Formula & Case & Method & Remark & Isotropic ²⁹Si hyperfine coupling a [MHz] & Axial ²⁹Si hyperfine coupling b (A∥ = a + 2b) [MHz] \\
\hline
Si & pair made of a substitutional Sn dopant and Fe at an interstitial site, charge +1, spin 3/2, about C2v symmetry, nucleus: Si with 4 Si at 2.34 to 2.36 Å, 4.55 Å from the atom with the most spin, mean of 4 alike & DD-PBE0 on HSE06 geometries & the isotropic part lacks core polarization & -3.33 & -0.56 \\